Calculated properties

otherwise H-terminated Si(001)-2×1, band of the Ge-H stretch of GeH2 bonded to two Si (the lower in wavenumber of 2 such; one mode per cell) at the reacting site before the step Cl* + H* → HCl(g) (with one atom from each of two neighbouring top atoms that aren't dimerised (GeH-Cl and GeH-H); each site atom also has an outer H), simulation cell of 2.4 nm² | DFT-PBEsol | mean bond length ⟨r⟩ of the stretching bonds 1.548 Å
the gas-phase dissociative ionization e⁻ + Ir(dmae)2 → Ir(dmae) + dmae⁺ (rearranged) + 2 e⁻, dmae: 2-dimethylaminoethoxo | B2GP-PLYP-D3(BJ)//ωB97X-D3(BJ) (remark: not checked against measurements) | thermodynamic threshold energy at 0 K 10.65 eV
zinc-blende GeSi [F-43m], Al-on-Ge substitution, ordered cell, defect charge -1 | hybrid DFT (HSE06) | diagonal element of the isotropic on-site force-constant matrix of Al 11.8 eV/Å²
Mo(CH3C(CH2)(CH3)N)((CH3)3CN)(N(CH3)2)2 adsorbed on Mo(321) | RPBE//rev-vdW-DF2 (remark: the same calculation in rev-vdW-DF2 missed its lab check; some starts fell apart, so it may be short-lived) | ΔEf [Mo(s), CH4(g), NH3(g), H2(g) reference] 12.22 eV
Al-doped polar orthorhombic Hf0.5Zr0.5O2 (Pca2₁) with Al on 6.25% of cation sites and charge-compensating vacancies on 1.56% of O sites, (111)-oriented film at +2% epitaxial strain, biaxial, one Hf15Zr15Al2O63 special quasirandom structure, uniform switching in which polar layers become spacers and vice versa | HSE06 on r2SCAN+rVV10 geometries (remark: the band's highest image may be no saddle; another path to the same state is lower) | calculated Eg (at the transition state) 5.15 eV
the gas-phase dissociation NiCl2(C2H4) → NiCl(C2H4) + Cl | PBE0-D3(BJ)//ωB97X-D3(BJ) (remark: not checked against measurements) | D_0 2.64 eV
α-cristobalite SiO2(101) slab with single (Q3) silanols at a coverage of 4.9 nm⁻², adsorbed product of the step O-H* + GaMe3 → O-GaMe2* + CH4, areal coverage of 0.61 per square nanometer | r2SCAN on r2SCAN+rVV10 geometries (remark: the product may have lower forms) | change in vacuum level on adsorption (after minus before) -0.13 eV
gaseous Rh(CH3)Cl2 | ωB97X-D3(BJ) | permanent dipole moment 1.52 D
amorphous mixed oxide of indium, gallium and zinc in the atomic proportions 1:1:2, O atom (bonded to 1 In, 1 Ga and 2 Zn; 2.88 Å from the defect) at an O vacancy holding one H (charge +1; as H on metal; the missing O was bonded to 1 In, 1 Ga and 2 Zn; nearest metals Zn at 2.0 Å, Zn at 2.0 Å, In at 2.2 Å, Ga at 2.5 Å and Zn at 3.4 Å) | HSE06 on r2SCAN geometries (remark: such values missed their lab check; a learned potential made the glass) | ¹⁷O quadrupole coupling constant (C_Q) -2.70 MHz
alpha-aluminum oxide [R-3c], Cu in an interstitial position, q = +1, without phonon-carrier scattering, orientational average | r2SCAN + T-matrix and Boltzmann transport (remark: this method missed its lab check on dopants that give free carriers; the defect's scattering is probably a little low; rough, as an atom is too loosely held to be harmonic) | lattice thermal conductivity κL (300 K, 1e17 defects/cm³) 39.5 W/(m K) | lattice thermal conductivity at 300 K for a defect concentration of 1 × 10¹⁸ cm⁻³ 39.4 W/(m K) | phonon thermal conductivity at 300 K and a defect density of 1 × 10¹⁹ cm⁻³ 38.0 W/(m K) | lattice thermal conductivity κL (300 K, 1e20 defects/cm³) 30.0 W/(m K) | kL (300 K, defect conc. 1e21 cm⁻³) 14.6 W/(m K)
an O vacancy near the interface of amorphous HfO2 on amorphous InGa3Zn2O8, 0.7 Å into the amorphous InGa3Zn2O8 from interface 1, at a site bonded to 1 Ga + 1 Hf + 1 Zn | hybrid DFT (HSE06) (remark: one site in one model; one charge is only metastable; the glass itself may hold the carrier; a nearby site is lower; a lower state of another sort isn't counted; includes a wider rearrangement of the stack; not converged with the cell's size; a lower structure may be missing; this method missed its lab check; includes rebonding) | energy of the vertical +1 → +2 charge transition level measured from the valence band edge of amorphous InGa3Zn2O8 0.94 eV | Franck-Condon relaxation energy in charge state +2 after the vertical transition from +1 2.84 eV | configuration coordinate displacement ΔQ for the +2/+1 transition 25.0 amu^½ Å
hexagonal germania, La-on-Ge substitution | DD-RSH-CAM (remark: this charge state isn't settled) | shortest La–O bond length, q = +3 2.14 Å | lanthanum displacement from the lattice site in the +3 charge state 2.05 Å | shortest La–O bond length, q = +2 2.17 Å | lanthanum displacement from the lattice site in the +2 charge state 1.56 Å | shortest La–O bond length, q = 0 2.16 Å | lanthanum displacement from the lattice site in the 0 charge state 0.29 Å
V_O in a-In-Ga-O (In:Ga = 1:2) | HISS (remark: a learned potential made the glass; not checked against measurements) | sample-to-sample standard deviation of the long-range migration barrier out of the deepest site, charge state +2 0.43 eV
polar orthorhombic (Pca21) HfO2 with Zr on 25% of the cation sites, with the dopants filling adjacent cation planes in turn, normal to the polar phase's b axis, stress-free, Hf24Zr8O64 cell, single domain, axis 1 the long one and 3 along the polarization as counted from fluorite | hybrid DFT (HSE06) (remark: not checked against measurements) | 33 component of the piezoelectric stress tensor e -1.32 C/m² | 31 component of the piezoelectric stress tensor e -1.88 C/m² | 32 component of the piezoelectric stress tensor e -1.49 C/m² | 15 component of the piezoelectric stress tensor e -0.30 C/m² | 24 component of the piezoelectric stress tensor e 0.56 C/m²
low-density amorphous InGaZnO4 (4.75 g/cm³), O atom (bonded to 1 In and 2 Ga; 3.76 Å from the defect) at interstitial H (charge +1; as a hydroxyl; nearest metals In at 2.5 Å, In at 2.5 Å, Zn at 2.6 Å, In at 2.7 Å and In at 2.7 Å) | DFT (r2SCAN) (remark: not checked against measurements; a learned potential made the glass; without the cell's charged background, about 0.2 eV higher per unit of positive charge; with the core hole its sign may differ) | initial-state oxygen 1s core-electron binding energy minus its mean value in the film without defects 0.82 eV | defect-induced initial-state shift in the O 1s binding energy of the same atom 0.16 eV
electron-impact ion-pair formation from gas-phase B(SiCl3)Cl2 yielding BCl2⁺ and SiCl3⁻ | PBE0-D3(BJ)//ωB97X-D3(BJ) (remark: not checked against measurements) | thermodynamic threshold energy at 0 K 8.24 eV
gas-phase dissociative electron attachment e⁻ + Nb(vinyl)Cl4 → NbCl4⁻ + C2H3 | PBE0-D3(BJ)//ωB97X-D3(BJ) (remark: not checked against measurements) | thermodynamic threshold energy at 0 K -0.58 eV
amorphous indium zinc oxide (In:Zn = 1:2 in atomic ratio) with interstitial hydrogen, model 4 (156 atoms/cell), Fermi level at EC, reservoir ½H2 | hybrid DFT (HSE06) (remark: a learned potential made the glass; not checked against measurements) | formation energy of the energetically most favourable site, charge +1 -1.29 eV | E_form at the most stable site (q = -1, hydride only for q = -1) 0.98 eV
surface-hydroxylated m-HfO2(-111) (2.3 OH_t and 2.3 OH_br per nm²), O atom (in CH3O3S; bonded to S, and to Hf of the surface; one of 2 alike) of reacted MeSO3H (split into CH3O3S (on Hf) and H (on O)), areal coverage of 0.76 per square nanometer | r2SCAN ΔSCF on r2SCAN+rVV10 geometries (remark: its lab check passed, but had no case like this; other products may be lower) | binding energy Eb of the oxygen 1s level with respect to the vacuum level of the surface without adsorbates (calibrated to one measured line) 537.02 eV | O 1s core-level shift with respect to the substrate line 1.81 eV | O 1s initial-state shift vs. the substrate line 0.71 eV | final-state term of ΔEB(O 1s) relative to the substrate peak 1.10 eV
cubic tantalum monocarbide (TaC) [Fm-3m], randomly distributed N_C substitutional defects, 6% of C sites, equivalent to 2.9 per 100 total lattice sites, no thermal vibrations, isotropic average | PBEsol + Kubo-Greenwood (remark: not checked against measurements; the extrapolation to zero broadening is over 20% unsure) | residual (zero-temperature) resistivity 7.8 micro-ohm cm | residual resistivity per unit defect concentration 2.7 μΩ cm per % of sites
Ru [P63/mmc], Ir on Ru's site | PBEsol + defect scattering theory (remark: spin-orbit coupling would change it) | orientationally averaged specific residual resistivity (dilute limit) 0.138 μΩ cm per at.%
TiAl [P4/mmm], free-standing 0.23 nm thick (111) film, indices of the four-atom cell, 1 atomic layer, 300 K, current along [1-10] | DFT (r2SCAN) (remark: not checked against measurements; magnetic here, unlike the bulk, perhaps spuriously) | ballistic conductance per width G/W at -0.2 eV relative to the Fermi level 3.87 G₀/nm | ballistic conductance per width G/W at -0.1 eV relative to the Fermi level 3.69 G₀/nm | ballistic conductance per width G/W at +0.1 eV relative to the Fermi level 3.54 G₀/nm | ballistic conductance per width G/W at +0.2 eV relative to the Fermi level 3.56 G₀/nm
dissociative ionization of gaseous NbF3Cl2 into NbF3Cl + Cl⁺ + 2 e⁻ by electron impact | ωB97M-V//ωB97X-D3(BJ) (remark: not checked against measurements) | thermodynamic threshold energy at 0 K 16.33 eV
the reaction HCHO* → HCO* + H* on Ir(111) precovered with 3.9 CH per nm², 1.03 nm² cell | harmonic transition-state theory on r2SCAN+rVV10//rev-vdW-DF2 (remark: the same calculation in rev-vdW-DF2 missed its lab check on clean surfaces' barriers; any barrier to entering the layer is left out; the saddle is mainly another motion than the bond's breaking) | log10(sr) at 300 °C, with sr the reactive sticking coefficient without blocking by the layer 0.0